DFT results

At the r²SCAN level, a Zn atom (bonded to 4 O; 3.21 Å from the defect) at an O vacancy holding two H (charge 0; as two H on metals; the missing O was bonded to 2 In and 2 Zn; nearest metals Zn at 1.8 Å, In at 2.2 Å, In at 2.4 Å, Zn at 2.6 Å and Ga at 3.3 Å) in amorphous 1:1:2 indium-gallium-zinc oxide (remark: such values missed their lab check; a learned potential made the glass) shows a zinc-67 quadrupolar coupling C_Q of -23.9 MHz and a ηQ of 0.71.
According to LAK on r2SCAN geometries, a Zn atom (bonded to 3 O and 1 H; to 4 O without the defect; 1.76 Å from the defect) at an O vacancy with two H 4.3 Å away (charge 0; as two H on metals; the missing O was bonded to 4 In; the metals nearest to the vacant site are In at 2.2 Å, In at 2.7 Å, In at 2.7 Å, In at 2.9 Å and Zn at 3.0 Å) in amorphous oxide of In and Zn in the atomic ratio 1:2 (remark: such values missed their lab check; a learned potential made the glass; includes a lasting rearrangement of the glass) has a zinc-67 quadrupolar coupling C_Q of -23.7 MHz.
According to HSE06 on r2SCAN geometries, a Zn atom (bonded to 4 O; 3.08 Å from the defect) at an O vacancy holding one H (charge -1; as H on metal; the missing O was bonded to 1 In and 3 Zn; nearest metals Zn at 1.6 Å, Zn at 1.9 Å, In at 2.1 Å, Zn at 2.5 Å and Zn at 3.1 Å) in amorphous oxide of In and Zn in the atomic ratio 1:5 (remark: such values missed their lab check; a learned potential made the glass; it may ionize in a larger cell; metals trap two of the electrons, and in HSE06 such forms are almost never as stable as charge +1) has a zinc-67 quadrupolar coupling C_Q of 19.8 MHz.
According to r²SCAN, a Zn atom (bonded to 4 O; 3.73 Å from the defect) at interstitial H (charge -1; as a hydroxyl; nearest metals Zn at 2.4 Å, Ga at 2.6 Å, In at 2.7 Å, In at 2.8 Å and Ga at 3.0 Å) in amorphous 2:3:1 indium-gallium-zinc oxide (remark: such values missed their lab check; a learned potential made the glass; it may ionize in a larger cell; metals trap two of the electrons, and in HSE06 such forms are almost never as stable as charge +1) has a zinc-67 quadrupolar coupling C_Q of 21.5 MHz and a ηQ of 0.52.